Compound  Space group  System  Theory  Remark  Result
Ru(PhEt)(chd) adsorbed on Ru(10-15) precovered with 5.9 O per nm²  -  1.69 nm² cell, PhEt: ethylbenzene, chd: 1,3-cyclohexadiene  optB88-vdW//rev-vdW-DF2  the same calculation in rev-vdW-DF2 missed its lab check on clean surfaces; a bond is so stretched that an adsorbate may be little more than its pieces; the layer rearranges into a higher form than its reference, and a lower one may exist; an adsorbate's ring lies on the surface, and has nearly left its metal; an adsorbed state may be short-lived; the search may have missed a lower arrangement of the layer  change in adsorption energy from the clean surface (positive if weaker) 2.04 eV
β-Si3N4(0001) with 6.0 NH2/nm² and 6.0 NH/nm²  -  band of the scissor of NH2 bonded to Si (4 modes per cell) at the reacting site before the step Ru(chd)(CO)3 → Ru(chd)(CO)2* + CO (chd = 1,3-cyclohexadiene), 1.5 nm² cell  r²SCAN+rVV10  not checked against measurements  infrared intensity (per cell, field normal to the surface) 130 km/mol
CuAu-I ordered InGaAs2  P-4m2  Au on Ga's site, net spin 0 μB at charge 0 and 1 μB at charge -1  HISS + one-dimensional multiphonon theory with HSE06 coupling  the spin is unsure; from an extrapolated curve; other routes probably dominate; depends on where the coupling is taken; such values missed their lab check badly, and real capture can be far faster  direct multiphonon capture cross-section at 300 K (hole capture at charge -1) 8.9e-20 cm²
monoclinic ZrO2  -  Ta–Al defect pair (Ta_Zr–Al_Zr), charge -1, spin 1/2, about C1 symmetry, nucleus: Ta with 7 O at 2.02 to 2.23 Å, part of the defect and with the most spin  PBEsol on HSE06 geometries  transition-metal guests' couplings missed their lab check; the orbital term is left out, and may be large; the isotropic part lacks core polarization  axial ¹⁸¹Ta hyperfine coupling b (A∥ = a + 2b) 56.4 MHz
TiSi2(001) (Strukturbericht C54, clean surface)  -  F atom (bonded to Ti of the surface) of reacted SiMe3F (split into C3H9Si (on Si and Ti) and F (on Ti)), coverage 0.64 per nm²  r²SCAN ΔSCF on r²SCAN+rVV10 geometries  its lab check passed, but had no case like this; the thin slab distorts; the surface is metastable, as it has a lower form; other products may be lower  core-level F 1s binding energy (from the Fermi level, calibrated to one measured line) 683.83 eV
single Au adatom at a type-A step edge (square microfacet) of Mg(0001)  -  -  transition-state theory on RPBE with r²SCAN+rVV10's prefactor  the same calculation in r2SCAN+rVV10 missed its lab check on barriers; the adatom is metastable, as it's lower once it enters or rearranges the surface  rate per path of hopping along the step's foot (25 °C) 56000 s⁻¹; rate per path of hopping along the step's foot (100 °C) 1.9e+06 s⁻¹; rate per path of hopping along the step's foot (250 °C) 1e+08 s⁻¹; rate per path of hopping along the step's foot (400 °C) 9.6e+08 s⁻¹
amorphous indium-zinc oxide (5:1 In:Zn)  -  O atom (bonded to 3 In; to 4 In without the defect; 1.44 Å from the defect) at an O vacancy (charge +2; the missing O was bonded to 4 In; nearest metals In at 2.2 Å, In at 2.2 Å, In at 2.4 Å, In at 2.4 Å and In at 3.0 Å)  DFT-r2SCAN  such values missed their lab check; a learned potential made the glass  quadrupole coupling C_Q of ¹⁷O -3.27 MHz; field-gradient asymmetry η 0.50
SF6 on Cl-terminated Si(111), all top-layer Si dangling bonds capped by Cl  -  coverage 0.87 per nm², intact  RPBE-D3//r²SCAN+rVV10  not checked against measurements  adsorption energy (negative if bound) -0.14 eV
gaseous Al(SiH3)3  -  name: tris(silyl)aluminium  binary-encounter-Bethe (BEB) theory on G0W0 levels//ωB97X-D3(BJ)  this method missed its lab check  peak total electron-impact ionization cross section 18.3 Å²
pre-reaction complex of the gas-phase protolysis Al(C2H5)2I + HI → Al(C2H5)I2 + C2H6  -  singlet  ωB97X-D3(BJ)  -  H-C distance (bond that the reaction forms) 4.40 Å; H-C Mayer bond order (bond that the reaction forms) 0.00
a shorted capacitor of polar (Pca21) Hf0.5Zr0.5O2 (001) between O-ended IrO2(100) electrodes  -  8 cation planes thick, ordered alloy, rutile IrO2 strained to fit the film, abrupt single-domain model, polarization counted from cubic fluorite, with 1/2 O removed and 1/2 F added for each outermost cation at its top interface, polarized away from the top interface  r²SCAN+rVV10  the same calculation in HSE06 missed its lab check  electron barrier (interface that the polarization points away from) 2.85 eV; electron barrier (interface that the polarization points toward) 1.60 eV; hole barrier (interface that the polarization points away from) 1.74 eV; hole barrier (interface that the polarization points toward) 2.99 eV
Si–N bond cleavage in Si(NH2)(OH)2-NHSiH3 (a silicon nitride cluster model) by OH⁻ with N(CH3)4⁺ in aqueous solution  -  3 further explicit waters, etchant at 1 mol/L, its parts already together, associative path  ωB97M-V/C-PCM//B3LYP-D4  this method missed its lab check  Gibbs energy of the reactant complex relative to the separated reactants (25 °C) -14.6 kJ/mol; Gibbs energy of the first transition state relative to the separated reactants (Si-O forms and H transfer, 25 °C) 33.9 kJ/mol; Gibbs energy of the first intermediate relative to the separated reactants (adduct, 25 °C) 6.9 kJ/mol; Gibbs energy of the second transition state relative to the separated reactants (2 H transfers, 25 °C) 21.2 kJ/mol; Gibbs energy of the second intermediate relative to the separated reactants (adduct, 25 °C) -12.8 kJ/mol; Gibbs energy of the third transition state relative to the separated reactants (Si-N breaks and 2 H transfers, 25 °C) 52.6 kJ/mol
reaction ScCp3* → ScCp2* + (Cp)* on Al/Sc-terminated Al3Sc(111) precovered with 2.5 CH3CH(CH2)CH3 per nm²  -  2.03 nm² cell  r²SCAN+rVV10//rev-vdW-DF2  the same calculation in rev-vdW-DF2 missed its lab check on clean surfaces' barriers; the barrier may be too high, as the path starts above the reactants' lowest state; only an estimate, as no saddle converged  activation barrier from the adsorbed reactant 0.67 eV
a free-standing (111) film of 6 cation layers cut from polar orthorhombic (Pca21) Hf0.5Zr0.5O2  -  polar axis c, Hf and Zr in alternate planes, with 1 × (OH⁻ added on the positive face and H⁺ added on the negative face), doped with 1 La for Hf and 1 interstitial H per 45 Å² cell, dopants in the middle layers  r²SCAN+rVV10  not checked against measurements  mean change on doping in the bond vectors of cation layer 1 (counted from the polarization's positive face) 0.01 Å; mean change on doping in the bond vectors of cation layer 2 (counted from the polarization's positive face) 0.02 Å; mean change on doping in the bond vectors of cation layer 3 (counted from the polarization's positive face) 0.10 Å; mean change on doping in the bond vectors of cation layer 4 (counted from the polarization's positive face) 0.22 Å; mean change on doping in the bond vectors of cation layer 5 (counted from the polarization's positive face) 0.07 Å; mean change on doping in the bond vectors of cation layer 6 (counted from the polarization's positive face) 0.02 Å
zincblende GaAs  -  vacancy–Zn defect pair (v_As–Zn_Ga), charge -1, spin 1/2, about Cs symmetry, nucleus: As with 4 Ga at 2.44 to 2.49 Å, 2.49 Å from the atom with the most spin, mean of 2 alike  DD-PBE0 on HSE06 geometries  this charge is never the stable one; the isotropic part lacks core polarization  isotropic ⁷⁵As hyperfine coupling a 119 MHz; axial ⁷⁵As hyperfine coupling b (A∥ = a + 2b) 16.6 MHz
decomposition of SiH2I2* to SiH2I* + I* over silicon-terminated tetragonal WSi2(112) with preadsorbed chlorine (8.0 atoms/nm²)  -  1.24 nm² cell  harmonic transition-state theory on RPBE//rev-vdW-DF2  the layer has a lower arrangement that the search missed; the surface itself rearranges; counts from the reactant's rearranged layer; the top may be too high, as its layer is in a higher form than the reactant's; may include a further rebuilding of the surface; no saddle, and the path may rise further  log10 of the reaction probability per collision from the gas (300 °C, if the layer doesn't block it) -40.5